At the r2SCAN level, the (010) surface plane of perovskite lanthanum lutetium oxide shows an E_vac − E_VBM of 5.5 eV.
At the r2SCAN+U level, the (31-1) surface plane of Hf2TiO6 (space group C2/c) shows an E_vac − E_VBM of 7.2 eV.
At the r2SCAN+rVV10 level, the (101) surface plane of CuHgZnBeAlTe5 (space group C2) shows an E_vac − E_VBM of 5.2 eV.
According to r2SCAN, the (010) surface plane of CsBiO2 (space group C2/c) has an E_vac − E_VBM of 3.7 eV.